Simulation summary

crystal; space group; case; functional; hole mass (harmonic mean over directions) [m_e]
rhombohedral Ge5Si2; R3m; at a pressure of 4.5 GPa; LAK; 0.151